Simulation summary

Task: estimate the r2SCAN+rVV10//rev-vdW-DF2 result for the bond scission of adsorbed CCCHCO that gives CCHCC* and O* on iridium (100) (remark: the same calculation in rev-vdW-DF2 missed its lab check).
Answer: activation barrier from the adsorbed reactant 1.17 eV